Simulation summary

r2SCAN+rVV10 gives the reaction N-H* + SiH3(NSi2H6) → N-SiH3* + disilazane on a-Si3N4 surface bearing 4.3 NH2 groups and 4.3 NH groups per nm² (A = 1.16 nm² per cell) (remark: one patch of a glass that a learned potential made; the slab has a lower form) a H–N separation at the saddle point for the bond that forms of 1.62 Å, a Si–N separation at the saddle point for the bond that forms of 1.80 Å, a N–H separation at the saddle point for the bond that breaks of 1.09 Å and a lower limit of the transition-state imaginary frequency of 157 1/cm.

r2SCAN+rVV10 predicts that the reaction O-H* + SiH3(NMe2) → O-SiH3* + HNMe2 (first ligand exchange) on OH-terminated α-cristobalite SiO2(101) with 4.9 OH nm⁻² as single silanols (in-plane supercell area of 1.63 nm²) has a saddle-point distance R(H···N) of the bond formed in the reaction of 1.05 Å, a saddle-point distance R(Si···O) of the bond formed in the reaction of 2.61 Å, a saddle-point distance R(O···H) of the bond broken in the reaction of 1.77 Å and a saddle-point distance R(Si···N) of the bond broken in the reaction of 1.84 Å.

r2SCAN+rVV10 predicts that the reaction BuCHCH2 → C6H11* + H* (by C-H scission, with the H going to the surface's N; BuCHCH2 = 1-hexene) on bare (100) face of TiN (A = 1.16 nm² per cell) has a H–N separation at the saddle point for the bond that forms of 1.23 Å, a C–H separation at the saddle point for the bond that breaks of 1.50 Å and a lower limit of the transition-state imaginary frequency of 1050 1/cm.

r2SCAN+rVV10 predicts that the reaction O-H* + O-Hf(NEtMe)3* → (O)2Hf(NEtMe)2* + HNEtMe (later ligand exchange; following O-H* + Hf(NEtMe)4 → O-Hf(NEtMe)3* + HNEtMe; the grafted Hf is bonded to two O of the surface) on OH-terminated amorphous InGaZnO4 (6.9 OH/nm²) (A = 1.16 nm² per surface cell) (remark: one patch of a glass that a learned potential made) has a TS distance between the H and N atoms that become bonded of 1.35 Å, a TS distance between the Hf and O atoms that become bonded of 2.18 Å, a transition-state interatomic distance of the O–H bond broken in the reaction of 1.18 Å, a transition-state interatomic distance of the Ga–N bond broken in the reaction of 1.94 Å, a transition-state interatomic distance of the Hf–N bond broken in the reaction of 4.58 Å and a lower bound on the TS imaginary frequency of 706 1/cm.

r2SCAN+rVV10 gives the reaction O-H* + Mo(NMe2)4 → O-Mo(NMe2)3* + HNMe2 (Mo(NMe2)4 = tetrakis(dimethylamido)molybdenum) on hydroxylated monoclinic ZrO2(-111), with 4.5 bridging OH per nm² (1.33 nm² cell) (remark: its electronic state is in doubt) a H–N separation at the saddle point for the bond that forms of 1.21 Å, a Mo–O separation at the saddle point for the bond that forms of 2.45 Å, an O–H separation at the saddle point for the bond that breaks of 1.31 Å, a Mo–N separation at the saddle point for the bond that breaks of 2.15 Å, a lower limit of the transition-state imaginary frequency of 621 1/cm and a zero-point correction to the activation energy measured from the separated reactants of 0.10 eV.